First-principles data

| formula | symmetry | system | method | remark | result |
|---|---|---|---|---|---|
| LaIr3 | R-3m | r2SCAN structure | PBEsol + Boltzmann transport with a constant mean free path | the same calculation in r2SCAN missed its lab check | apparent Hall density at T = 295 K based on the magnitude of the average R_H 3.96 ×10²² cm⁻³; Hall mobility at 295 K divided by the mean free path in nm 0.965 cm² V⁻¹ s⁻¹ |
| nitrogen-on-oxygen substitutional defect in InGaZnO4 (amorphous) | - | O site coordinated by one Ga (1.90 Å), one Zn (2.13 Å) and two In (2.18, 2.25 Å) in the pristine host, Fermi level at CBM, relative to ½N2 and ½O2 | r2SCAN | a learned potential made the glass; not checked against measurements, and a related check on crystals missed; one site in one model | defect formation energy E^f[X^q] for q = +1 5.54 eV; defect formation energy E^f[X^q] for q = -1 4.05 eV |
| W–S divacancy in freestanding monolayer 2H-WS2 | - | - | dielectric-dependent range-separated hybrid r2SCAN | such values missed their lab check | charge-state transition level (2-/-) referenced to the VBM 2.62 eV; charge-state transition level (2-/-) under the CBM 0.31 eV; ε(-1/-2) − E_vac -3.81 eV |
| cyclic CH2CH2CH2CH2CH2 adsorbed on the Mo(110) surface | - | - | r2SCAN+rVV10//rev-vdW-DF2 | the same calculation in rev-vdW-DF2 missed its lab check | E_ads (negative if bound) -0.66 eV; formation energy with CH4(g) and H2(g) as reference states 3.26 eV |
| amorphous 1:1:4 indium-gallium-zinc oxide | - | Zn atom (bonded to 4 O; 2.36 Å from the defect) at interstitial H (charge -1; as a hydroxyl; nearest metals Zn at 2.4 Å, Zn at 2.4 Å, Ga at 3.1 Å, In at 3.4 Å and Ga at 3.4 Å) | HSE06 on r2SCAN geometries | such values missed their lab check; a learned potential made the glass; metals trap two of the electrons, and in HSE06 such forms are almost never as stable as charge +1 | ⁶⁷Zn C_Q 25.0 MHz |
| amorphous Ga-Zn oxide (Ga:Zn = 1:2) | - | Zn atom (bonded to 4 O; 3.33 Å from the defect) at an O vacancy holding one H (charge -1; as H on metal; the missing O was bonded to 1 Ga and 3 Zn; nearest metals Zn at 1.5 Å, Zn at 1.6 Å, Zn at 1.8 Å, Zn at 2.0 Å and Zn at 3.3 Å) | HSE06 on r2SCAN geometries | such values missed their lab check; a learned potential made the glass; metals trap two of the electrons, and in HSE06 such forms are almost never as stable as charge +1 | ⁶⁷Zn C_Q 12.4 MHz |
| gas-phase reaction Bi(iPr)Cl2 → BiCl2 + iPr | - | - | PBE0-D3(BJ) | - | Bi-L bond length in the reactant (L = leaving ligand, bound through C) 2.265 Å; summed Wiberg-Mayer bond order to the departing ligand 0.89; relaxed force constant of the bond that breaks 161 N/m; Bader charge of the leaving ligand in the reactant -0.20 e; electronic dissociation energy to frozen fragments 232 kJ/mol |
| gaseous GeH2⁻ | - | doublet, anion of: germylene | ωB97X-D3(BJ) | - | vibrational wavenumber in the harmonic approximation (mode 1 out of 3, lowest first) 902 cm^-1; vibrational wavenumber in the harmonic approximation (mode 2 out of 3, lowest first) 1780 cm^-1; vibrational wavenumber in the harmonic approximation (mode 3 out of 3, lowest first) 1784 cm^-1 |
| aqueous conversion of [WO3(C6H4O2)(H2O)]²⁻ (distorted octahedral, singlet, ligand bound by 2 phenolic O) to [WO3(C6H4O2)]²⁻ (trigonal bipyramidal, singlet, ligand bound by 2 phenolic O) | - | balanced by liquid water; ligand, in any protonation state: catecholate | r2SCAN-D4/SMD//B3LYP-D4 with no outer waters | not checked against measurements | standard Gibbs energy change at 25 °C -7.1 kJ/mol |
| gas-phase dissociative electron attachment e⁻ + SiH(NHtBu) → Si(NHtBu) + H⁻ | - | - | r2SCAN-D4//ωB97X-D3(BJ) | not checked against measurements | thermochemical reaction threshold ΔE(0 K) 2.39 eV |
| parallel-plate capacitor of wurtzite-type AlN(0001) with both Pt(111) plates grounded | - | 6 cation planes thick, fcc Pt strained to fit the film, abrupt single-domain model, at the interface that the polarization points toward | r2SCAN+rVV10 | not checked against measurements; an electrode reconstructed | interfacial separation (outermost film cations to first electrode plane) 2.36 Å; intralayer buckling of the electrode's 1st layer 0.13 Å; Q_Bader/A of the electrode's nearer half -6.89 e/nm²; Bader atomic charge averaged over the film's outermost N atoms -2.36 e; largest outward offset of the film's N from its terminal cation layer -0.62 Å |
| substitutional N_O in the TiN(001)-electrode/a-Ta2O5/TiN(001)-electrode stack | - | interface 1, 2.1 Å from the electrode's outermost plane, site bonded to 2 Ta and 1 Ti, 8.6×10¹³ /cm² | HSE06 | one site in one model; only its sign was checked against measurements | electron Schottky barrier shift (positive if the effective work function rises) 0.05 eV |
| Au | Fm-3m | in tension along [100], other stresses relaxed | r2SCAN | - | transverse strain ε_⊥ orthogonal to [010] and the load under an applied tensile strain of 1% -0.5 %; transverse strain ε_⊥ orthogonal to [010] and the load under an applied tensile strain of 2.5% -1.1 %; transverse strain ε_⊥ orthogonal to [010] and the load under an applied tensile strain of 5% -2.1 %; transverse strain ε_⊥ orthogonal to [010] and the load under an applied tensile strain of 7.5% -3.0 % |
| (2×2)-O/Ru(0001) (0.25 ML, hcp hollow) | - | C atom (bonded to 3 H and C) of intact adsorbed Pt(MeCp)Me3, surface coverage 0.99 nm⁻² | RPBE ΔSCF on r2SCAN+rVV10 geometries | not checked against measurements; partly dissociated, with a bond stretched by over 18% | core-level C 1s binding-energy shift (relative to C bonded to 3 H and C in gaseous Pt(MeCp)Me3, after adding the adsorbate-free surface's work function) -0.74 eV |
| methylated amorphous SiO2 (a model of SiOCH), with 2.8 Si-CH3 and 1.4 OH per nm² | - | reaction O-H* + HfCp2Me2 → O-Hf(C5H5)2Me* + CH4 (HfCp2Me2 = bis(cyclopentadienyl)dimethylhafnium), 1.45 nm² cell | optB88-vdW//r2SCAN+rVV10 | not checked against measurements; one patch of a glass that a learned potential made; the slab may have a lower form | ΔE_rxn (separated reactants → adsorbed products) -3.03 eV; reaction energy between isolated reactants and isolated products -2.80 eV; desorption energy E_des of the gas-phase product 0.22 eV |
| (-111)-oriented monoclinic HfO2 with a bare surface | - | band of the antisymmetric C-H stretch of CH3 bonded to Si (6 modes per cell) at the reacting site after the step SiMe3(NMe2) → SiMe3* + NMe2*, simulation cell of 1.3 nm² | r2SCAN+rVV10 | the product may have lower forms | d_avg of the bonds involved in the stretching mode 1.094 Å; interatomic force constant along the bond axis, from the Cartesian Hessian 30.0 eV/Å² |
| shorted capacitor of (0001)-oriented wurtzite-type AlN with (001)-oriented, IrO2-terminated SrIrO3 electrodes | - | 8 cation planes thick, cubic perovskite SrIrO3 strained to fit the film, single domain | TASK on r2SCAN+rVV10 geometries | the same calculation in HSE06 missed its lab check; an electrode reconstructed; an interface reacted | electron injection barrier at the electrode from which the polarization points away 4.35 eV; electron barrier height for polarization directed toward the interface 3.81 eV; hole Schottky barrier height with polarization pointing away from the interface 1.64 eV; hole Schottky barrier height with polarization pointing toward the interface 2.19 eV |
| O adsorbed on clean Ge(100)-p(2×2) with tilted dimers, 12.5 atoms/nm² | - | reaction O(g) → O(surface), cell area 1.28 nm² | r2SCAN+rVV10 | this method missed its lab check on metals; a rebuilt layer, which a real surface needn't reach | integral reaction energy at this coverage, averaged from zero coverage -5.62 eV |
| gaseous cyclopentanone | - | - | ωB97X-D3(BJ) | - | zero point energy (ZPE) 3.331 eV |
| gaseous Mn(OAc)⁺ | - | sextet, cation of: (acetato)manganese | ωB97X-D3(BJ) | - | zero point energy (ZPE) 1.402 eV; smallest harmonic wavenumber 55 cm^-1; highest harmonic vibrational frequency 3211 cm^-1 |
| bare W(110) | - | reaction Hf(NEtMe)4 → C12H31HfN4* + H* (by C-H scission; Hf(NEtMe)4 = tetrakis(ethylmethylamido)hafnium) at a full inhibitor layer of acetylacetone (enol) (bound by Hacac → C5H7O2* + ½ H2; 2.7 per nm²), 1.48 nm² cell, gas at 10 Pa | transition-state theory on rev-vdW-DF2//r2SCAN+rVV10 | not checked against measurements; a product has no bond to the surface, and might desorb; assumes that the H is carried off; with estimated vibrations | log10(net TOF / s⁻¹) at 150 °C, without competing reactions -22.4; log10(net TOF / s⁻¹) at 250 °C, without competing reactions -19.5; log10(net TOF / s⁻¹) at 350 °C, without competing reactions -17.5 |
| amorphous In-Ga-O with In:Ga = 1:1 | - | O atom (bonded to 3 In; 2.89 Å from the defect) at interstitial H (charge -1; as a hydroxyl; nearest metals Ga at 2.5 Å, In at 2.6 Å, Ga at 2.8 Å, In at 3.2 Å and In at 3.3 Å) | LAK on r2SCAN geometries | such values missed their lab check; a learned potential made the glass; metals trap two of the electrons, and in HSE06 such forms are almost never as stable as charge +1 | ¹⁷O quadrupolar coupling constant C_Q 4.31 MHz |
| polar orthorhombic (space group No. 29) HfO2 with Zr on 75% of cation sites, the dopants arranged to fill adjacent cation planes normal to c in turn | - | unclamped Zr24Hf8O64 supercell, homogeneous polarization inversion via centrosymmetric Pbcm, O shifting across the cation planes | LDA | the same calculation in r2SCAN+rVV10 missed its lab check; real films switch at far lower fields | intrinsic coercive field from the maximum slope of the switching path, forward 15.3 MV/cm; intrinsic coercive field for backward switching, from the steepest slope of the energy path 15.2 MV/cm |
| amorphous 2:1:1 indium-gallium-zinc oxide | - | In atom (bonded to 6 O at 2.13 to 2.33 Å), quenched sample no. 5, free of defects | r2SCAN with semicore states | such values missed their lab check, which had only other elements; a learned potential made the glass | C_Q (e²qQ/h) of ¹¹⁵In -143 MHz |
| BiCl2 → BiCl + Cl (gas phase) | - | - | B2GP-PLYP-D3(BJ)//ωB97X-D3(BJ) | not checked against measurements | bond dissociation energy (BDE) at 0 K 2.71 eV |
| the aqueous equilibrium [TeCl(OH)3(H2O)2] + Cl⁻ + H⁺ ⇌ [TeCl2(OH)2(H2O)] + 2 H2O | - | - | ωB97M-V/C-PCM//B3LYP-D4 with no outer waters and a literature proton hydration energy | not checked against measurements, and ωB97M-V/SMD's mean absolute error on binding constants is 8.1 log units | log K at 25 °C -0.4 |
| SiCl4 adsorbed on hydroxylated MgO(111), with 13.1 bridging OH per nm² | - | undissociated, 1.09 molecules/nm² | HSE06-D3//r2SCAN+rVV10 | not checked against measurements; a bond of the surface opens | adsorption energy E_ads (negative = exothermic) -1.05 eV |
| gaseous Ru(CO)3(PH3) | - | name: tricarbonyl(phosphine)ruthenium | ωB97X-D3(BJ) | - | minimum Ru–C distance between central atom and ligand 1.898 Å; longest centre–ligand distance r_max(Ru–C) 1.907 Å; d(Ru–P) 2.329 Å; smallest carbon–ruthenium–carbon angle 91 deg; largest C–Ru–C bond angle 139 deg; minimum C-Ru-P angle 90 deg |
| the aqueous cleavage of the Si-C bond of Si(OH)F2-CH3 (a cluster model of a low-k organosilicate) by HF | - | 3 further explicit waters, etchant at 1 mol/L, associative path | LC-ωPBE-D3(BJ)/SMD//B3LYP-D4 | this method missed its lab check | Gibbs free energy of association of the separated reactants into the reactant complex at 25 °C 23.9 kJ/mol; relative Gibbs free energy of TS1 (Si-F bond forming and 2 H transfers, 25 °C, separated reactants set to zero) 58.0 kJ/mol; G_rel of the intermediate (adduct, 25 °C, separated reactants as reference) 30.4 kJ/mol; Gibbs free energy of TS2 (Si–C bond cleavage with 2 H transfers) relative to the separated reactants at 25 °C 148.2 kJ/mol; G(product complex) − G(separated reactants) at 25 °C -55.4 kJ/mol |
| Mo 5-atom cluster on the bare (001) face of tetragonal W2N (β-Mo2N-type) | - | most stable three-dimensional or standing geometry | PBEsol | the surface is metastable, as it has a lower form | r_min(Mo-Mo) within the cluster 2.37 Å; d_min to surface N 2.08 Å; sum of the Bader charges of the cluster atoms 0.64 e; cluster net spin magnetic moment from Hirshfeld analysis 0.0 Bohr magnetons; binding energy of the cluster to the surface, relative to the free cluster in the same frozen geometry (positive if bound) 14.76 eV |
| gaseous (CH2SiCl2)2 | - | name: 1,1,3,3-tetrachloro-1,3-disilacyclobutane | PBE0-D3(BJ)//ωB97X-D3(BJ) | - | ionization energy without geometry relaxation 9.99 eV; first adiabatic ionization energy 9.56 eV |
| the aqueous cleavage of the Si-N bond of Si(NHSiH3)3-NH2 (a cluster model of silicon nitride) by NH2O⁻ | - | 3 further explicit waters, etchant at 1 mol/L, associative path | ωB97M-V/C-PCM//B3LYP-D4 | this method missed its lab check; a lower path may exist; ωB97M-V's Si-N barriers are far below those from measured etch rates | free energy of activation ΔG_act (25 °C, max. rise from reactants or any prior minimum) 65.9 kJ/mol; base-10 logarithm of the per-bond Eyring rate in s⁻¹ at 25 °C and an etchant concentration of 1 mol L⁻¹ 1.2 |